Calculated properties

Task: estimate the RPBE result for As diffusion in bulk fcc Cu (remark: the same calculation in r2SCAN missed its lab check).
Answer: activation energy for migration of the As–vacancy pair on Cu sites 0.68 eV